Simulation summary

crystal; space group; method; result
HfTeSe; P3m1; DFT (LDA); V/N 26 Å³/atom
HgScF4; R-3m; SevenNet-0 (machine-learned potential); "elastic stiffness coefficient c44 13.34 GPa; Voigt-Reuss-Hill Poisson ratio ν_VRH 0.425; longitudinal sound speed in the polycrystalline material 3.806 km s⁻¹; transverse sound velocity vt of the polycrystalline aggregate 1.373 km s⁻¹; θD^el 189.4 K"